Calculated properties

Within r2SCAN+rVV10, a tetragonal trinickel phosphide (110)/orthorhombic iridium monosilicide (101) junction is found to have a work of separation of 3.06 J/m², a shortest distance across of 2.19 Å and a contact potential of -0.35 eV.
Within r2SCAN+rVV10, a hexagonal chromium aluminum carbide (0001)/orthorhombic scandium(III) sulfide (001) junction is found to have a shortest distance across of 2.30 Å and an interface dipole of 0.42 eV.
Experimentally, the interface of GaAs with In0.5Al0.5P has a valence band offset of 0.62 eV (GaAs's edge is the higher) and a conduction band offset of 0.31 eV (In0.5Al0.5P's edge is the higher). the cubic gallium arsenide (110)/tetragonal AlInP2(100) [zincblende (110)] interface was studied in r2SCAN+rVV10 with dielectric-dependent hybrid r2SCAN band edges (remark: not checked against measurements), where its valence offset (film less substrate) equals 0.71 eV and its conduction offset (film less substrate) equals -0.31 eV.
Cmc21 Ge2ON2(110) on R-3m AgScO2(0001) was studied in r2SCAN+rVV10 with HSE06 band edges, where its valence offset (film less substrate) equals -1.71 eV and its conduction offset (film less substrate) equals -0.78 eV.
Within r2SCAN+rVV10, Pm-3m CsBr(110) on I-42d CdSiAs2(101) is found to have a work of separation of 0.34 J/m², a shortest distance across of 2.80 Å and an interface dipole of -0.67 eV.
Within r2SCAN+rVV10 with HSE06 band edges, polar orthorhombic hafnia-structured hafnium oxide (110) with a niobium(110) overlayer is found to have an electron barrier of 1.96 eV.
Within r2SCAN+rVV10, an emplectite BiCuS2(001)/orthorhombic tetraindium triselenide (010) junction is found to have a work of separation of 0.27 J/m², a shortest distance across of 2.47 Å and an interface dipole of 0.43 eV.
Within HSE, the cubic cadmium selenide (110)/tetragonal copper gallium telluride (110) interface is found to have a valence offset (film less substrate) of -1.19 eV.
Within r2SCAN with hybrid band edges, a 4H-SiC channel with a Si0.7Al0.3O1.59N0.18 dielectric (remark: a learned potential made the glass; this method failed a lab check: barrier for electrons) is found to have an electron barrier of 2.504 eV.
the interface of lanthanum lutetium oxide with LaxBi1−xScO3 (x = 0.5) on a (001) BaSnO3 substrate was studied in a dielectric-dependent hybrid+SOC (remark: this method failed a lab check: barrier for electrons), where its electron barrier from the first layer into the second equals -2.493 eV.
amorphous SiO2/largely crystalline HfO2 with an oxide layer of 50% Al and 50% Ra was studied in r2SCAN with HSE06's opening (remark: a learned potential made the glass), where its theoretical slab gap equals 4.780 eV.
Within r2SCAN+rVV10, lithium phosphate (110) with a gold(111) overlayer is found to have a spacing of 2.50 Å.
bismuth in silver at 500 K was studied in r²SCAN, where its free energy of segregation to grain boundaries equals -0.372 eV, its segregation energy at the deepest site equals -0.623 eV and its volume added per dissolved atom equals 12.778 Å³.
Al(111) on B-ended ScB2(11−21) (aluminium diboride structure) was studied in r2SCAN+rVV10, where its work of separation equals 2.87 J/m², its work of adhesion (at most twice the metal's surface energy) equals 2.06 J/m², its contact angle equals 0 degrees and its spacing equals 1.54 Å.
an orthorhombic potassium aurate (010)/orthorhombic BaPdS2(110) junction was studied in r2SCAN+rVV10, where its work of separation equals 0.73 J/m², its shortest distance across equals 3.01 Å and its interface dipole equals -1.37 eV.
Within r²SCAN, the lanthanum hexaboride–InGaAs2(110) interface is found to have an interface energy of 1.12 J/m².